Computed values

B2GP-PLYP-D3(BJ)//ωB97X-D3(BJ) run on gas-phase dissociative ionization e⁻ + SnCl2(NEtMe) → SnCl(NEtMe)⁺ + Cl + 2 e⁻ (remark: not checked against measurements) finished: thermodynamic threshold energy at 0 K = 9.94 eV
HSE06 run on ZrHfO4 (Pc), V_{Zr}-W_{Hf} complex, ordered alloy, lowest-energy configuration for each charge state (remark: the supercell may bias an open shell's anisotropy; not checked against measurements) finished: lowest eigenvalue of the elastic dipole tensor in charge state -4, with the Fermi level at the VBM (positive for lattice expansion) = 0.8 eV, elastic dipole P_mid (intermediate eigenvalue, positive for outward expansion of the crystal), charge -4, EF = VBM = 15.4 eV, largest principal value of the elastic dipole tensor in charge state -4 with the Fermi level at the VBM (positive for lattice expansion) = 17.4 eV
transition-state theory on rev-vdW-DF2//r2SCAN+rVV10 run on amorphous Si3N4 with 4.3 NH2 and 4.3 NH per 100 Å² of surface, reaction N-H* + Hf(NEtMe)4 → N-Hf(NEtMe)3* + HNEtMe (Hf(NEtMe)4 = tetrakis(ethylmethylamido)hafnium) at a full inhibitor layer of acetylacetone (enol) (bound by Hacac + NH2* → C5H7O2* + NH3; 3.4 per nm²), supercell area 1.16 nm², p_gas = 10 Pa (remark: not checked against measurements; from a constrained structure, not a true saddle; its edge-sharing tetrahedra may be unusually reactive; one patch of a glass that a learned potential made; the final products' energy is unknown; the slab has a lower form; with estimated vibrations) finished: log10 of the site-normalised net rate (s⁻¹) at 150 °C, parallel reactions not considered = -89.8, log10 of the site-normalised net rate (s⁻¹) at 250 °C, parallel reactions not considered = -73.6, log10 of the site-normalised net rate (s⁻¹) at 350 °C, parallel reactions not considered = -62.6
ωB97M-V/C-PCM//B3LYP-D4 run on aqueous cleavage of the Si-H bond of Si(SiH3)(CH3)(OH)-H (a cluster model of silicon with carbon) by OH⁻, plus 3 explicit H2O, etchant conc. 1 M, proceeding associatively (remark: this method missed its lab check) finished: ΔGRC relative to isolated reactants (T = 25 °C) = -10.4 kJ mol⁻¹, Gibbs free energy of the first transition state (Si-O bond formation) relative to the separated reactants at 25 °C = 41.7 kJ mol⁻¹, free energy of the adduct intermediate relative to the isolated reactants at 25 °C = 22.1 kJ mol⁻¹, ΔG(TS2) vs. separated reactants (Si-H breaks, 2 H transfers, 25 °C) = 40.9 kJ mol⁻¹, Gibbs energy ΔG of the post-reactive complex relative to the reactants at infinite separation (25 °C) = -87.2 kJ mol⁻¹
harmonic transition-state theory on rev-vdW-DF2 run on O atom transfer from adsorbed CH3C(O)CC(CH3)O to the Al-terminated RuAl(100) surface, leaving CH3CCC(CH3)O* (remark: this method missed its lab check on barriers) finished: decadic logarithm of the forward rate coefficient in s⁻¹ at 200 °C = 1.5, decadic logarithm of the forward rate coefficient in s⁻¹ at 300 °C = 3.4, decadic logarithm of the forward rate coefficient in s⁻¹ at 400 °C = 4.8, log10 of the reverse reaction rate per site in s⁻¹ at unit coverages and 300 °C = 5.6
PBE0-D3(BJ)/SMD//B3LYP-D4 with 12 explicit outer waters run on the aqueous equilibrium [Ni(HO2)2(H2O)4] + HO2⁻ ⇌ [Ni(HO2)3(H2O)3]⁻ + H2O, ligand, in any protonation state: peroxide (remark: the same calculation in ωB97M-V/SMD missed its lab check; the method's mean absolute error on like measurements is 2.2 log units) finished: log K for binding at 25 °C = 1.5
transition-state theory on PBE0-D3(BJ) run on gas-phase reaction PCl3 + HF → PFCl2 + HCl (remark: not checked against measurements; the barrier from the reactants' complex may be much higher) finished: log10(k_obs/s⁻¹) under pseudo-first-order conditions, 100 Pa co-reactant, 200 °C = -11.7, log10(k_obs/s⁻¹) under pseudo-first-order conditions, 100 Pa co-reactant, 300 °C = -9.1, log10(k_obs/s⁻¹) under pseudo-first-order conditions, 100 Pa co-reactant, 400 °C = -7.2
RPBE//rev-vdW-DF2 run on reaction Ru(C6H6)(chd)* → Ru(cyclo[CCHCHCHCHCH])(chd)* + H* on Ru(0001) precovered with 3.8 CO per nm², 1.59 nm² cell, chd: 1,3-cyclohexadiene finished: reverse activation barrier from the separately adsorbed products = 1.77 eV